Calculations on an S atom (bonded to 3 O and C) of intact adsorbed MeSO3H on Mo(110) surface with a 1/2 ML (2×1) oxygen overlayer in threefold sites (coverage 0.89 × 10¹⁴ cm⁻²) with RPBE ΔSCF on r2SCAN+rVV10 geometries (remark: its lab check passed, but had no case like this; at best metastable, as a reacted form is lower) yield a S 2p3/2 binding energy (referenced to the Fermi level, calibrated to one measured line) of 168.38 eV.
With rev-vdW-DF2, we obtain for Cl on S's site beside Cl on S's site in the same plane in free-standing monolayer 2H-WS2 (remark: not checked against measurements) a pairing energy for neutral pair from neutral constituents (positive if bound) of 0.45 eV.
With ωB97X-D3(BJ), we obtain for gaseous InF2(NH2)⁻ (doublet, anion of: amidodifluoroindium) a distance from central In to ligand F of 2.046 Å, a distance between the indium and nitrogen atoms of 2.123 Å, a ∠F–In–F of 107 deg and a θ(F–In–N) of 105 deg.
With r2SCAN on r2SCAN+rVV10 geometries, we obtain for a substrate-free ZrO2 film 8 cation layers thick, cut parallel to the (110) plane of the monoclinic P21/c crystal (O → 2 Cl substitution, 1 per 39 Å² on each side) (remark: not checked against measurements) an E_surf (mean of both faces, relative to the crystal and free HCl and H2O at 0 K) of 0.60 J/m^2, an excess energy over the bulk monoclinic (P21/c) polymorph and free HCl and H2O molecules at 0 K of 180.2 meV per cation, a ΔE_rxn per O exchanged for 2 Cl (clean-slab reference, HCl consumed, H2O formed, negative if favored) of -2.147 eV and a magnitude of the vacuum-level offset between the two faces of 0.00 eV.